DFT results

Within HSE06+D3(BJ), neutral interstitial sulfur in hafnium zirconium vanadium sulfide Hf2Zr2VS10 [C2/m] (cell size N_atoms = 30) is found to have a density of states within about 0.4 eV of the Fermi level of 0.045 states/eV per atom, a spin polarisation near the Fermi level of 50.10 %, a net spin moment of the cell of 2 μB and a largest spin moment on one atom of 1.640 μB.

Within HSE06, Mg4NiCu2 [R-3m] is found to have a density of states within about 0.4 eV of the Fermi level of 0.314 states/eV per atom.

Within HSEsol, the niobium tungsten molybdenum carbide Nb2W2Mo3C7 [P3m1] is found to have a density of states within about 0.4 eV of the Fermi level of 0.269 states/eV per atom.

the niobium molybdenum silicide NbMo2Si6 [C222] was studied in r2SCAN+D3(BJ), where its density of states within about 0.4 eV of the Fermi level equals 0.252 states/eV per atom.

Au substituting for Pd (next to 10 Pd and 2 V) in VPd8 [I4/mmm] (1 in 24) was studied in r2SCAN+SOC, where its density of states within about 0.4 eV of the Fermi level equals 0.973 states/eV per atom.

A phosphorus-for-sulfur substitution (site 4 of 5) in ZrMo3S5Te3 [P3m1] (1 of 20 replaced) was studied in LDA, where its density of states within about 0.4 eV of the Fermi level equals 0.284 states/eV per atom, its net spin moment of the cell equals 0.000 μB and its largest spin moment on one atom equals 0.000 μB.

Within r2SCAN, the ruthenium platinum oxide RuPtO4 [I41md] is found to have a density of states within about 0.4 eV of the Fermi level of 0.429 states/eV per atom.

A neutral tin vacancy (site 1 of 2) in magnesium tin mercury selenide MgSn2HgSe4 [P2/m] (cell size N_atoms = 32) was studied in SG4, where its density of states within about 0.4 eV of the Fermi level equals 0.198 states/eV per atom.

Within r2SCAN, neutral hydrogen in an interstitial position in aluminum hafnium zirconium carbide Al4Hf2ZrC6 [R-3m] (cell size N_atoms = 52) is found to have a density of states within about 0.4 eV of the Fermi level of 0.084 states/eV per atom.

the sodium copper oxide Na8Cu5O10 [Cm] was studied in PBEsol, where its density of states within about 0.4 eV of the Fermi level equals 0.283 states/eV per atom, its spin polarisation near the Fermi level equals 37.63 % and its largest spin moment on one atom equals 0.371 μB.

A neutral C vacancy (next to 2 Ta, 2 V and 2 W) in Ta5W2VC8 [Cm] (48-atom cell) was studied in r2SCAN+D3(BJ)-ATM, where its density of states within about 0.4 eV of the Fermi level equals 0.372 states/eV per atom.

Within PBEsol, Ca2AgCu4Ga3 intermetallic [C222] is found to have a density of states within about 0.4 eV of the Fermi level of 0.428 states/eV per atom.

An indium-for-palladium substitution in CsCl-type MnPd (1 of 16 replaced) was studied in PBEsol (remark: not the ground state), where its density of states within about 0.4 eV of the Fermi level equals 0.594 states/eV per atom, its spin polarisation near the Fermi level equals -43.96 %, its net spin moment of the cell equals 69.27 μB and its largest spin moment on one atom equals 3.974 μB.

Within LDA, a neutral aluminum-on-nickel antisite in LaNi2Al3 intermetallic [P6/mmm] (cell size N_atoms = 54) is found to have a density of states within about 0.4 eV of the Fermi level of 0.591 states/eV per atom.

A neutral palladium-on-silicon antisite in Pd4Ni2Ge2Si [Amm2] (cell size N_atoms = 36) was studied in r2SCAN, where its density of states within about 0.4 eV of the Fermi level equals 0.427 states/eV per atom.

Sc substituting for V (6-fold site) in HfNbV2O8 [Cm] (1 in 6) was studied in r2SCAN+rVV10, where its density of states within about 0.4 eV of the Fermi level equals 0.060 states/eV per atom, its spin polarisation near the Fermi level equals 98.61 %, its net spin moment of the cell equals 7 μB and its largest spin moment on one atom equals 1.276 μB.

the tantalum titanium nitride TaTi15N8 [Imm2] was studied in mBEEF, where its density of states within about 0.4 eV of the Fermi level equals 0.471 states/eV per atom.

Within HSE12s, Rh8Pt3 intermetallic [C2/m] is found to have a density of states within about 0.4 eV of the Fermi level of 1.036 states/eV per atom.

MgCoZn12 [C2/m] was studied in PBEsol, where its density of states within about 0.4 eV of the Fermi level equals 0.279 states/eV per atom.

A neutral silicon-on-nickel antisite in strontium nickel silicide Sr2NiSi3 [Pmm2] (cell size N_atoms = 24) was studied in HSE06, where its density of states within about 0.4 eV of the Fermi level equals 0.329 states/eV per atom.

Within r2SCAN, the magnesium vanadium iron oxide Mg6VFeO8 [P4/mmm] (remark: doubtful: the cells may differ in a second way, such as a distortion that only some of them made, so their differences needn't come from the stated change) is found to have a density of states within about 0.4 eV of the Fermi level of 0.231 states/eV per atom and a spin polarisation near the Fermi level of -17.69 %.

A selenium-for-sulfur substitution (site 2 of 8) in titanium molybdenum vanadium sulfide TiMo2VS8 [P3m1] (1 of 24 replaced) was studied in vdW-DF2, where its density of states within about 0.4 eV of the Fermi level equals 0.280 states/eV per atom, its spin polarisation near the Fermi level equals -18.96 %, its net spin moment of the cell equals 2.798 μB and its largest spin moment on one atom equals 0.940 μB.

A sulfur-for-oxygen substitution in potassium niobium ruthenium oxide K2NbRuO6 [Fm-3m] (1 of 24 replaced) was studied in PBEsol, where its density of states within about 0.4 eV of the Fermi level equals 0.470 states/eV per atom.

Nb substituting for Ta in TaWGe [P31m] (1 in 9) was studied in r2SCAN, where its density of states within about 0.4 eV of the Fermi level equals 0.383 states/eV per atom.

A neutral S vacancy in In6Se3S2 [C2/m] (33-atom cell) was studied in PBEsol, where its density of states within about 0.4 eV of the Fermi level equals 0.250 states/eV per atom.

A neutral manganese-on-iridium antisite (13-fold site) in Ti5MnIr6 intermetallic [Immm] (cell size N_atoms = 24) was studied in BEEF-vdW, where its density of states within about 0.4 eV of the Fermi level equals 0.671 states/eV per atom, its spin polarisation near the Fermi level equals -8.66 %, its net spin moment of the cell equals 2.801 μB and its largest spin moment on one atom equals 2.102 μB.

An indium-for-germanium substitution (site 1 of 3) in lanthanum nickel aluminum germanide La2Ni3AlGe4 [C222] (1 of 12 replaced) was studied in r2SCAN, where its density of states within about 0.4 eV of the Fermi level equals 0.412 states/eV per atom.

Within HISS, Li substituting for Au (site 1 of 2) in Au3Ag [I4/mmm] (1 in 24) is found to have a density of states within about 0.4 eV of the Fermi level of 0.227 states/eV per atom.

An iodine-for-tellurium substitution in palladium telluride Pd2Te3 [R-3c] (1 of 18 replaced) was studied in r2SCAN (remark: doubtful: it relaxed to a cell whose proportions differ from the given one's by over 8%), where its density of states within about 0.4 eV of the Fermi level equals 0.519 states/eV per atom.

Within LDA, a lutetium-for-molybdenum substitution in AlB2-type MoB2 (25% Lu substitution) is found to have a density of states within about 0.4 eV of the Fermi level of 0.384 states/eV per atom.

Within HSE06, Mg5PdZn2 [Fmmm] is found to have a density of states within about 0.4 eV of the Fermi level of 0.273 states/eV per atom.

Ba2CuZn7 [P-4m2] was studied in r2SCAN, where its density of states within about 0.4 eV of the Fermi level equals 0.548 states/eV per atom.